Computed values

Formula & Symmetry & Case & Method & Remark & Result \\
\hline
amorphous In-Zn oxide (In:Zn = 1:3) & - & Zn atom (bonded to 4 O; 3.94 Å from the defect) at an O vacancy holding one H (charge -1; as H on metal; the missing O was bonded to 2 In and 2 Zn; nearest metals Zn at 1.9 Å, In at 1.9 Å, Zn at 2.1 Å, In at 2.4 Å and Zn at 2.7 Å) & r²SCAN & not checked against measurements; a learned potential made the glass; it may ionize in a larger cell; metals trap two of the electrons, and in HSE06 such forms are almost never as stable as charge +1; without the cell's charged background, about 0.2 eV higher per unit of positive charge; with the core hole its sign may differ & Zn 1s binding energy shift in the initial-state approximation, relative to the Zn mean in the pristine film 0.04 eV; change in the atom's initial-state Zn 1s binding energy on introducing the defect 0.12 eV \\
Al1 Os1 & Pm-3m, cubic & Mo diffusing by the vacancy mechanism, substituting for Al, as a complex with a vacant Al site & r²SCAN & - & Bader atomic charge of molybdenum in the transition-state configuration 0.93 e; magnetic moment of Mo at the transition state 0 μ_B; transition-state relaxation volume 4.3 Å^3; shortest Mo–Os separation in the transition-state geometry 2.38 angstrom \\
amorphous LaAlO$_3$ network & - & one Ar atom, at one cell's bottleneck, in a ring of 1 Al, 3 La and 4 O atoms, centred 1.14 Å from the nearest atom of the undisturbed glass, closest contact Ar to O 2.52 Å & rev-vdW-DF2 on r2SCAN+rVV10 geometries & not checked against measurements; a learned potential made the glass; bonds of the glass change & energy barrier for permeation from the gas phase to the highest saddle point on the most favourable path through the glass 3.77 eV; bottleneck energy of the easiest diffusion path through the glass, relative to the most stable site 2.54 eV \\
amorphous Ga-Zn mixed oxide with a molar Ga-to-Zn ratio of 2:1 & - & O atom (bonded to 1 Ga and 2 Zn; 2.39 Å from the defect) at interstitial H (charge -1; as H on metal; nearest metals Ga at 1.7 Å, Ga at 1.8 Å, Zn at 2.7 Å, Zn at 3.0 Å and Ga at 3.1 Å) & r²SCAN & such values missed their lab check; a learned potential made the glass; usually not the lowest form at this charge & C_Q (e²qQ/h) of ¹⁷O 4.26 MHz; electric field gradient asymmetry parameter 0.50 \\
amorphous oxide with a metal composition of In:Ga:Zn = 2:1:3 & - & 12 Ga atoms, undefected host, quenched structure no. 3 & LAK on r2SCAN geometries & such values missed their lab check; a learned potential made the glass & mean absolute C_Q(⁷¹Ga) (all sites) 13.6 MHz; average absolute ⁷¹Ga NQCC (C_Q) across the 9 sites bonded to 4 O atoms 13.8 MHz; average absolute ⁷¹Ga NQCC (C_Q) across the 3 sites bonded to 5 O atoms 13.1 MHz \\
wurtzite AlN & P63mc & Ag on Al's site, net spin 1 μB at charge -1 and 0 μB at charge -2 & r2SCAN + one-dimensional multiphonon theory with HSE06 coupling & the carrier changes its orbital on the way; from an extrapolated curve; other routes probably dominate; such values missed their lab check badly, and real capture can be far faster & σ$_p$(T = 300 K) for direct multiphonon capture of a hole at a defect of charge -2 2.5e-18 cm² \\
gas-phase dissociative electron attachment e⁻ + GeH3(OSiMe3) → GeH3 + OSiMe3⁻ & - & - & CCSD(T)//ωB97X-D3(BJ) & not checked against measurements & 0 K thermochemical threshold energy 1.49 eV \\
β-gallium oxide & - & substitutional Re impurity at the Ga site (ReGa), charge +1, spin 3/2, on the Ga site with 6 O at a mean 2.00 Å, about Cs symmetry, nucleus: Ga with 4 O at 1.82 to 1.85 Å, 3.39 Å from the atom with the most spin, mean of 2 alike & PBEsol on HSE06 geometries & the isotropic part lacks core polarization & ⁶⁹Ga isotropic hyperfine coupling 22.8 MHz; ⁶⁹Ga anisotropic hyperfine parameter b (A∥ = a + 2b) 1.26 MHz \\
4H-silicon carbide & - & substitutional Mg impurity at the Si site next to a substitutional B impurity at the C site (MgSi–BC), lowest-energy structure taken separately for each charge & HSE06 & not checked against measurements & relaxation volume for q = -2, E$_F$ at the VBM 12.5 Å^3; relaxation volume in charge state -2 with the Fermi level at the conduction band minimum 11.7 Å^3; rate of change of the formation energy with equibiaxial tensile strain in (001), charge -2, Fermi level at the top of the valence band -361 meV/%; first derivative of the defect formation energy with respect to tensile strain, [100] uniaxial stress, q = -2, Fermi level pinned at the top of the valence band -143 meV/% \\
reaction Ni(acac)2* + H* → Ni(acac)* + Hacac* on Al/Ni-terminated NiAl(110) precovered with 11.0 H per nm² & - & 1.64 nm² cell, Hacac: acetylacetone (enol), acac: acetylacetonate & harmonic transition-state theory on rev-vdW-DF2 & this method missed its lab check on clean surfaces' barriers; a lower path, on which other bonds change too, may exist; only an estimate, as no saddle converged; may be too fast, as any rise to the separated fragments isn't counted & log10(k$_f$/s⁻¹) at 200 °C, per site at unit coverages 3.4; log10(k$_f$/s⁻¹) at 300 °C, per site at unit coverages 5.3; log10(k$_f$/s⁻¹) at 400 °C, per site at unit coverages 6.6 \\
cubic scandium oxide & Ia-3, cubic & H in an interstitial position next to a substitutional N impurity at the O site (H$_\text{i}$–N$_\text{O}$), lowest-energy structure taken separately for each charge & DD-r2SCAN & not checked against measurements & P$_{min}$ (q = 0), lowest principal value of the elastic dipole tensor P$_{ij}$ (P > 0 for expansion) 1.7 eV; intermediate eigenvalue of the elastic dipole tensor in charge state 0 (positive for lattice expansion) 3.4 eV; maximum eigenvalue of the elastic dipole tensor P$_{ij}$ for q = 0 (positive = expansive) 6.7 eV \\
a-InGaZnO$_4$ (cooling rate 3 K/ps) & - & Ga atom (with a share of the trapped electrons; neighbours O at 1.87, 1.90 and 1.91 Å; nearest metal Ga at 2.54 Å; 1.59 Å from the defect) at an O vacancy with one H 2.2 Å away (charge -1; as H on metal; the missing O was bonded to 2 Ga and 1 Zn; the metals nearest to the vacant site are Ga at 1.6 Å, Ga at 1.6 Å, Zn at 2.1 Å, Ga at 3.2 Å and Zn at 3.4 Å) & HSE06 on r2SCAN geometries & such values missed their lab check; a learned potential made the glass; metals trap two of the electrons, and in HSE06 such forms are almost never as stable as charge +1 & ⁷¹Ga quadrupolar coupling constant C_Q -13.7 MHz; electric field gradient asymmetry parameter 0.89 \\
an O vacancy with added H near the interface of Al2O3 on GaN(0001) & - & 1.1 Å into the amorphous Al2O3 from interface 2, the N face, (000-1), of GaN against Al2O3 & HISS & one site in one model; one charge is only metastable; the passivant doesn't stay bonded at the defect; includes a wider rearrangement of the stack; its depth differs with its charge; the same calculation in HSE06 missed its lab check & energy of the +1/0 transition level relative to the valence-band edge of GaN 4.18 eV \\
hexagonal La2O3 & P-3m1 & Al on La's site next to interstitial H, charge 0, spin 1/2, about C1 symmetry, nucleus: La with 7 O at 2.33 to 2.92 Å, 3.74 Å from the atom with the most spin & DD-PBE0 on HSE06 geometries & this charge is never the stable one; the cell is far too small for this state; the isotropic part lacks core polarization & ¹³⁹La Fermi contact hyperfine coupling 53.2 MHz; ¹³⁹La dipolar hyperfine term A$_{dip}$ (A∥ = A$_{iso}$ + 2A_dip) 5.52 MHz \\
m-zirconia & - & C in an interstitial position (C$_\text{i}$), spin magnetic moments of 0 and 1 μB in charge states +2 and +1, respectively & r2SCAN + one-dimensional multiphonon theory with HSE06 coupling & one charge is never the lowest (negative U); the host also self-traps holes; depends on where the coupling is taken; such values missed their lab check badly, and real capture can be far faster & σ$_p$(T = 300 K) for direct multiphonon capture of a hole at a defect of charge +1 1.4e-19 cm² \\
nitrogen ingress at the stepped (211) face of rhodium & - & 1.4 N nm⁻², initial state: lowest-energy site ≤ 2.15 Å deep, final state: lowest-energy site 2.15–4.3 Å deep & rev-vdW-DF2 & not checked against measurements; not the effective barrier, as the route passes a lower minimum that would trap the atom & E$_{TS}$ − E$_{IS}$ without zero-point energy 2.21 eV \\